Computed values

With HSE06, we obtain for Sn on S's site in 1T-HfS2 (space group P-3m1) a d_min(Sn–Hf), q = -1 of 2.87 Å and a Δr(Sn) from the lattice site, q = -1 of 0.58 Å.